{"formula": "Ba4NiTaO8", "sg": "Cmmm", "xc": "PBEsol+DMFT", "maximum dynamically screened moment of a d shell in the paramagnetic state [Bohr magnetons]": 1.051, "largest instantaneous d-shell moment m_inst [Bohr magnetons]": 1.391}
{"formula": "CoAu5", "sg": "Cmmm", "xc": "PBEsol+DMFT", "remark": "not the ground state", "maximum dynamically screened moment of a d shell in the paramagnetic state [Bohr magnetons]": 1.840, "largest instantaneous d-shell moment m_inst [Bohr magnetons]": 1.939}
{"formula": "Ti6C3S2", "sg": "C2/m", "xc": "PBEsol+DMFT", "maximum dynamically screened moment of a d shell in the paramagnetic state [Bohr magnetons]": 0.091, "largest instantaneous d-shell moment m_inst [Bohr magnetons]": 1.560, "ratio of the quasiparticle effective mass to the band mass": 1.136}
{"formula": "CrCl2", "sg": "Cmc21", "xc": "PBEsol+DMFT", "remark": "not the ground state", "maximum dynamically screened moment of a d shell in the paramagnetic state [Bohr magnetons]": 3.961, "largest instantaneous d-shell moment m_inst [Bohr magnetons]": 4.013}
{"formula": "WNbSi3C5", "sg": "P3m1", "xc": "PBEsol+DMFT", "maximum dynamically screened moment of a d shell in the paramagnetic state [Bohr magnetons]": 0.039, "largest instantaneous d-shell moment m_inst [Bohr magnetons]": 1.633, "ratio of the quasiparticle effective mass to the band mass": 1.026}
{"formula": "Hf2CrAg", "sg": "P4/mmm", "xc": "PBEsol+DMFT", "maximum dynamically screened moment of a d shell in the paramagnetic state [Bohr magnetons]": 0.446, "largest instantaneous d-shell moment m_inst [Bohr magnetons]": 1.919, "ratio of the quasiparticle effective mass to the band mass": 1.225}
{"formula": "Mn2Pt3", "sg": "I4/mmm", "xc": "PBEsol+DMFT", "remark": "not the ground state", "maximum dynamically screened moment of a d shell in the paramagnetic state [Bohr magnetons]": 3.956, "largest instantaneous d-shell moment m_inst [Bohr magnetons]": 4.060}
{"formula": "TiVMo2N4", "sg": "P3m1", "case": "in the ZrVMo2N4 lattice", "xc": "PBEsol+DMFT", "maximum dynamically screened moment of a d shell in the paramagnetic state [Bohr magnetons]": 0.627, "largest instantaneous d-shell moment m_inst [Bohr magnetons]": 1.844, "ratio of the quasiparticle effective mass to the band mass": 1.523}
{"formula": "FeSeO", "sg": "P21/c", "case": "(100)-plane biaxial strain: +1.2%", "xc": "PBEsol+DMFT", "remark": "doubtful: the run may have ended in a false, metastable or unconverged electronic or spin state", "maximum dynamically screened moment of a d shell in the paramagnetic state [Bohr magnetons]": 0.595, "largest instantaneous d-shell moment m_inst [Bohr magnetons]": 1.502}
{"formula": "FeCo2Ir2ZnGa2", "sg": "P4mm", "xc": "PBEsol+DMFT", "maximum dynamically screened moment of a d shell in the paramagnetic state [Bohr magnetons]": 2.693, "largest instantaneous d-shell moment m_inst [Bohr magnetons]": 2.877}
{"formula": "GdRhGa", "sg": "Cmcm", "xc": "PBEsol+DMFT", "maximum dynamically screened moment of a d shell in the paramagnetic state [Bohr magnetons]": 0.037, "largest instantaneous d-shell moment m_inst [Bohr magnetons]": 1.187, "ratio of the quasiparticle effective mass to the band mass": 1.026}
{"formula": "Ti5Co4Al", "sg": "P4/mmm", "case": "(110)-plane biaxial strain: -3%", "xc": "PBEsol+DMFT", "maximum dynamically screened moment of a d shell in the paramagnetic state [Bohr magnetons]": 0.410, "largest instantaneous d-shell moment m_inst [Bohr magnetons]": 1.659, "ratio of the quasiparticle effective mass to the band mass": 1.473}
{"formula": "Ti2ScN", "sg": "P63/mmc", "xc": "PBEsol+DMFT", "maximum dynamically screened moment of a d shell in the paramagnetic state [Bohr magnetons]": 0.142, "largest instantaneous d-shell moment m_inst [Bohr magnetons]": 1.560, "ratio of the quasiparticle effective mass to the band mass": 1.125}
{"formula": "CuF2", "sg": "Cmce", "case": "in the AuF2 lattice", "xc": "PBEsol+DMFT", "maximum dynamically screened moment of a d shell in the paramagnetic state [Bohr magnetons]": 0.985, "largest instantaneous d-shell moment m_inst [Bohr magnetons]": 0.995}
{"formula": "Co2Ag3Al3", "sg": "P4/mmm", "case": "10 GPa", "xc": "PBEsol+DMFT", "maximum dynamically screened moment of a d shell in the paramagnetic state [Bohr magnetons]": 0.321, "largest instantaneous d-shell moment m_inst [Bohr magnetons]": 1.350, "ratio of the quasiparticle effective mass to the band mass": 1.588}
{"formula": "YCr2Ge2", "sg": "I4/mmm", "case": "in the YCr2Si2 lattice", "xc": "PBEsol+DMFT", "maximum dynamically screened moment of a d shell in the paramagnetic state [Bohr magnetons]": 2.697, "largest instantaneous d-shell moment m_inst [Bohr magnetons]": 3.199}